Calculated properties

- (10-10) GaAl2P3 surface (P31m, trigonal), 17.3 Å thick layer: r2SCAN+D3(BJ)-ATM computed smallest direct gap 2.052 eV
- (11-20) YScPd2Ga2 surface (P-3m1, trigonal), 8.8 Å thick layer: hybrid DFT (HSE06) (remark: doubtful: it includes the strain energy of another functional's geometry) E_surf 1.57 J m⁻²
- (1 1 0) Ti2WNi surface (P4/mmm, tetragonal), 10.9 Å thick layer: r2SCAN+rVV10 vacuum work function 4.51 eV
- LaSc3Zn4 (P4/mmm), Hf substituting for Sc (site 2 of 3), 1 in 12: DFT (r2SCAN) length of lattice vector a 4.861 Å, cell length c 6.915 Å, average distance from the dopant site to its 14 nearest neighbors 3.232 Å, relative variation of the volume per atom -0.558 %
- Sr3NbFe2O9 (P-3m1, trigonal), neutral Vac_{Fe} defect, 45-atom host supercell: DFT (r2SCAN) density of states within about 0.4 eV of the Fermi energy 0.039 states/eV per atom, total spin moment per cell 19 μ_B, max. atomic spin moment m_s 3.791 μ_B
- VPd3Cu2 (P4/mmm), (101) surface, 13.2 Å film: DFT-PBEsol density of states within about 0.2 eV of the Fermi energy 0.759 states/eV per atom
- Ti2Al (P-62m, hexagonal), neutral Vac_{Ti} defect (next to 6 Al and 6 Ti), aluminum-rich, 36 atoms/cell: r2SCAN+D3(BJ) defect formation enthalpy ΔH_f 2.84 eV
- SrHOCl (P6_3mc, hexagonal), Br_{Cl} defect, 1/8 substitution: DFT (r2SCAN) computed largest gap near E_F 5.576 eV, computed gap between the highest occupied and lowest unoccupied levels 5.576 eV
- In5N2PAs2 (Imm2), (100) surface, 3.9 Å film: hybrid DFT (HSE06) ionization energy 5.82 eV
- ordered Cd0.8Hg0.2S0.4Se0.6 (Cm, monoclinic), neutral Vac_{Se} defect (next to 4 Cd), 30-atom simulation cell, with respect to the elemental phases: AM05 (remark: doubtful: it includes the strain energy of another functional's geometry) defect formation enthalpy ΔH_f 2.94 eV
- Ru4Co7Ni (P3m1, trigonal), Pt_{Ru} defect (site 4 of 4), dopant: Pt, 25%: DFT-PBEsol (remark: doubtful) length of lattice vector a 2.588 Å, cell length c 24.20 Å, average distance from the dopant site to its 12 nearest neighbors 2.649 Å, relative variation of the volume per atom 1.731 %
- Ga3Al5P5As3 (Cm): SevenNet-0+D3(BJ) (machine-learned potential) isotropic shear modulus μ (Hill approximation) 30.92 GPa, Hill-averaged Young's modulus 82.59 GPa, VRH Poisson's ratio 0.336, estimated Vickers hardness (empirical correlation) 4.669 GPa
- (10-10) Sn2NiF6 surface (P-3, trigonal), 5.1 Å thick layer: DFT (r2SCAN) E_surf 0.20 J m⁻²
- Na2AgCl3 (I4/mmm, tetragonal): DFT (r2SCAN) atomic volume 21.6 Å^3/atom
- Hf2Pt3Se5Te5 (Cm, monoclinic), As_{Se} defect (site 1 of 5), 1/10 substitution: TM density of states within about 0.4 eV of the Fermi energy 0.192 states/eV per atom
- TaAsSe (Immm, orthorhombic): hybrid DFT (HSE06) density of states within about 0.4 eV of the Fermi energy 0.311 states/eV per atom
- (0 0 1) Ba2HfO4 surface (I4/mmm, tetragonal), 6.7 Å thick layer: r2SCAN+D3(BJ) E_surf 0.74 J m⁻²
- (1 0 0) Sn3TeSe3 surface (P2_1/m, monoclinic), 8.8 Å thick layer: hybrid DFT (HSE06) density of states within about 0.2 eV of the Fermi energy 0.257 states/eV per atom
- (11-20) Zn2InSb2 surface (P-3m1, trigonal), 4.3 Å thick layer: DFT (r2SCAN) average nearest-neighbour interatomic distance 2.686 Å, geometric slab thickness excluding atomic radii 2.848 Å, shortest interatomic distance d_min 2.571 Å
- TiCoAgAl (P4mm, tetragonal), neutral Vac_{Ag} defect, 32-atom simulation cell, with respect to the elemental phases: r2SCAN+rVV10 (remark: doubtful: it includes the strain energy of another functional's geometry) defect formation enthalpy ΔH_f 0.17 eV
- Li3TaO4 (P2/c), Zn substituting for Li (site 3 of 3), 1 in 12: DFT (r2SCAN) total spin moment per cell 0.998 μ_B, max. atomic spin moment m_s 0.310 μ_B
- Al7As5Sb2 (I-4m2, tetragonal), neutral Vac_{Sb} defect, 28-atom simulation cell, with respect to the elemental phases: DFT (r2SCAN) defect formation enthalpy ΔH_f 3.71 eV
- ordered Mg0.125Zn0.875S0.5Se0.5 (P3m1, trigonal): DFT-PBEsol second-order elastic constant C13 41.36 GPa, second-order elastic constant C33 127.5 GPa, second-order elastic constant C44 21.74 GPa, VRH Poisson's ratio 0.322
- Ba4Mg4Pb3Ge (I4mm, tetragonal): DFT (r2SCAN) transverse acoustic velocity v_T in polycrystalline form 1.964 km s⁻¹, θ_D from the mean sound velocity 201.9 K